First-principles data

IrF₆(ads) → IrF₅(ads) + F(ads) on Ir(111) at a B precoverage of 21.3 nm⁻², surface cell area 1.03 nm² | RPBE//rev-vdW-DF2 (remark: the surface itself rearranges; an adsorbed state may be short-lived; the search may have missed a lower arrangement of the layer) | activation energy from the adsorbed reactant 0.03 eV
Rh(CH₂CHCH₂)(CO)₂* dissociation to Rh(CH₂CHCH)(CO)₂* and H* on the Al/Rh-terminated RhAl(110) surface at a preadsorbed Al coverage of 15.8 nm⁻², surface cell area 1.01 nm² | r2SCAN+rVV10//rev-vdW-DF2 (remark: the same calculation in rev-vdW-DF2 missed its lab check on clean surfaces' barriers; the surface itself rearranges) | activation energy from the adsorbed reactant 1.68 eV | apparent activation barrier, referenced to the gas-phase reactant -0.22 eV
reaction Ni(Me-amd)2* → Ni(Me-amd)* + Me-amd* on Al/Ni-terminated NiAl(110) precovered with 2.4 Me-amd per nm², 1.64 nm² cell, Me-amd: N,N'-dimethylacetamidinate | rev-vdW-DF2 (remark: this method missed its lab check on clean surfaces' barriers; an adsorbed state may be short-lived; the barrier may be far too high, as the path may not begin at the reactant's lowest pose; the saddle has no imaginary mode on a rigid slab) | activation energy from the adsorbed reactant 0.62 eV
reaction Hf(NH3)Cp2Cl2* → Hf(NH2)Cp2Cl2* + H* on Hf/N-terminated HfN(100) | r2SCAN+rVV10//rev-vdW-DF2 (remark: the same calculation in rev-vdW-DF2 missed its lab check; the barrier may be far too high, as the path may not begin at the reactant's lowest pose; only an estimate, as no saddle converged) | activation energy from the adsorbed reactant 0.52 eV
the reaction Al(CH3)2Cl* → Al(CH3)2* + Cl* on Al-terminated RuAl(100) precovered with 14.9 Al per nm², 1.07 nm² cell | r2SCAN+rVV10//rev-vdW-DF2 (remark: the same calculation in rev-vdW-DF2 missed its lab check on clean surfaces' barriers; the layer is metastable) | activation energy from the adsorbed reactant 0.39 eV | apparent activation barrier, referenced to the gas-phase reactant -1.01 eV | transition-state energy relative to that on the clean surface, both referenced to the gas phase 0.26 eV
reaction Si2H6* → 2 SiH3* on Si-terminated CoSi2(111) precovered with 0.7 iPr-dad per nm², 1.49 nm² cell, iPr-dad: 1,4-diisopropyl-1,4-diazabutadiene | rev-vdW-DF2 (remark: this method missed its lab check on clean surfaces' barriers) | activation energy from the adsorbed reactant 0.79 eV | E_a of the reverse step, with the products adsorbed apart as the reference 2.39 eV | apparent activation barrier, referenced to the gas-phase reactant 0.32 eV
surface reaction HCHO_ads → HCO_ads + H_ads on Mo(110) with 1.8 × 10¹⁴ cm⁻² of preadsorbed CH₂CHCHCH₂, surface cell area 1.12 nm² | r2SCAN+rVV10//rev-vdW-DF2 (remark: the same calculation in rev-vdW-DF2 missed its lab check on clean surfaces' barriers; the layer has a lower arrangement that the search missed) | activation energy from the adsorbed reactant 0.42 eV | E_a of the reverse step, with the products adsorbed apart as the reference 1.09 eV | transition-state energy relative to that on the clean surface, both referenced to the gas phase -0.06 eV
reaction (CH₃)₃CNH₂* → CH₃C(CH₂)(CH₃)NH₂* + H* on Ru(0001) precovered with 1.3 DMPD per nm², 1.59 nm² cell, dmpd: 2,4-dimethylpentadienyl | RPBE//rev-vdW-DF2 | activation energy from the adsorbed reactant 0.96 eV
decomposition of TaF₅* to TaF₄* + F* over silicon-terminated TaSi₂(10-12) with preadsorbed tantalum (17.7 atoms/nm²), surface cell area 1.53 nm² | rev-vdW-DF2 (remark: this method missed its lab check on clean surfaces' barriers; an adsorbed state may be short-lived; the layer has a lower arrangement that the search missed; the surface itself rearranges; a lower path, on which other bonds change too, may exist) | activation energy from the adsorbed reactant 0.54 eV
reaction Cu(dmap)2* → Cu(dmap)* + dmap* on Al/Cu-terminated θ-CuAl2(101), dmap: 1-dimethylamino-2-propoxide | optB88-vdW//rev-vdW-DF2 (remark: the same calculation in rev-vdW-DF2 missed its lab check; a bond is so stretched that an adsorbate may be little more than its pieces; it probably has a faster way to split) | activation energy from the adsorbed reactant 0.21 eV
NH* → H* + N* on Al-terminated Ni₂Al₃(10-11) | rev-vdW-DF2 (remark: this method missed its lab check) | activation energy from the adsorbed reactant 1.40 eV
Cp ligand loss from Al(CH₃CH(CH₂)CH₃)2(Cp)* to give Al(CH₃CH(CH₂)CH₃)2* and adsorbed Cp on the Al/Ir-terminated (110) surface of IrAl | RPBE//rev-vdW-DF2 (remark: an adsorbate's ring lies on the surface, and has nearly left its metal) | activation energy from the adsorbed reactant 0.42 eV
removal of the CH₃CH(CH₃)NCHCHNC(CH₃)CH₃ ligand from adsorbed Ni(CH₃CH(CH₃)NCHCHNC(CH₃)CH₃) on Ni(111) to form Ni* + CH₃CH(CH₃)NCHCHNC(CH₃)CH₃* | RPBE//rev-vdW-DF2 (remark: DFT didn't follow the whole path) | activation energy from the adsorbed reactant 1.11 eV
dissociation of adsorbed SiH₃N(CH₃)₂ into SiH₂N(CH₃)₂* and H* on Si-terminated Mo₃Si(110) bearing 3.0 CO per nm², surface cell area 1.35 nm² | RPBE//rev-vdW-DF2 | activation energy from the adsorbed reactant 0.04 eV | apparent activation barrier, referenced to the gas-phase reactant -0.99 eV | transition-state energy relative to that on the clean surface, both referenced to the gas phase -0.01 eV
surface reaction CH₃C(CH₃)NCCH₂* → CH₃CCH₃* + CH₂CN* on η2 CuAl(001) (Al/Cu termination, b < c < a setting) | r2SCAN+rVV10//rev-vdW-DF2 (remark: the same calculation in rev-vdW-DF2 missed its lab check) | activation energy from the adsorbed reactant 1.04 eV
the reaction Ni(tmeda)Cl2* → NiCl2* + tmeda* on Ni/Si-terminated NiSi(010) (axes b < a < c), tmeda: tetramethylethylenediamine | rev-vdW-DF2 (remark: this method missed its lab check; the surface itself rearranges; it probably has a faster way to split; further bonds break past the saddle) | activation energy from the adsorbed reactant 0.95 eV | apparent activation barrier, referenced to the gas-phase reactant -2.02 eV
reaction SiHCl3* → SiHCl2* + Cl* on Si-terminated PtSi(011) (axes b < a < c) precovered with 3.8 CH2CHCH2 per nm², surface cell area 1.58 nm² | optB88-vdW//rev-vdW-DF2 (remark: the same calculation in rev-vdW-DF2 missed its lab check on clean surfaces' barriers; the barrier may be too high, as the path starts above the reactants' lowest state; the layer rearranges into a higher form than its reference, and a lower one may exist; DFT didn't follow the whole path) | activation energy from the adsorbed reactant 1.40 eV | E_a of the reverse step, with the products adsorbed apart as the reference 2.45 eV | apparent activation barrier, referenced to the gas-phase reactant 0.80 eV
reaction Zr(CH3O)* → Zr* + CH3O* on Al-terminated D023-ZrAl3(110) | optB88-vdW//rev-vdW-DF2 (remark: the same calculation in rev-vdW-DF2 missed its lab check) | activation energy from the adsorbed reactant 1.37 eV
reaction SiF₃* → SiF₂* + F* on Si-terminated ZrSi₂(021) (axes c < a < b) | rev-vdW-DF2 (remark: this method missed its lab check; the barrier may be too low, as DFT didn't follow the whole path) | activation energy from the adsorbed reactant 1.04 eV
transfer of one hydrogen atom from HCOOH* to the surface, leaving COOH*, on Rh(111) initially covered with 1.9 Cp rings/nm², surface cell area 1.57 nm² | optB88-vdW//rev-vdW-DF2 (remark: the same calculation in rev-vdW-DF2 missed its lab check on clean surfaces' barriers; an adsorbed state may be short-lived) | activation energy from the adsorbed reactant 0.46 eV
SiH₃N(CH₃)₂* → SiH₂N(CH₃)₂* + H* on the Si-terminated tetragonal MoSi₂(112) surface with 4.0 N(CH₃)₂/nm² preadsorbed, surface cell area 1.24 nm² | optB88-vdW//rev-vdW-DF2 (remark: the same calculation in rev-vdW-DF2 missed its lab check on clean surfaces' barriers; the surface itself rearranges) | activation energy from the adsorbed reactant 1.31 eV | apparent activation barrier, referenced to the gas-phase reactant 0.79 eV
dissociation step *NH₂NH → *NH₂ + *NH on the (111) facet of Pt | RPBE//rev-vdW-DF2 | activation energy from the adsorbed reactant 0.89 eV
adsorbed Si₂Cl₆ → adsorbed SiCl₂SiCl₃ + adsorbed Cl on Co/Si-terminated CoSi(100) bearing 2.6 Me-amd ligands per nm², 1.56 nm² cell, Me-amd: N,N'-dimethylacetamidinate | rev-vdW-DF2 (remark: this method missed its lab check on clean surfaces' barriers; the saddle has no imaginary mode on a rigid slab) | activation energy from the adsorbed reactant 0.13 eV | apparent activation barrier, referenced to the gas-phase reactant -1.21 eV
the reaction Sc(cyclo[C(CH2)CHCHCHCH])* → Sc* + cyclo[C(CH2)CHCHCHCH]* on Sc/Si-terminated ScSi(010) (axes c < a < b) | RPBE//rev-vdW-DF2 | activation energy from the adsorbed reactant 1.88 eV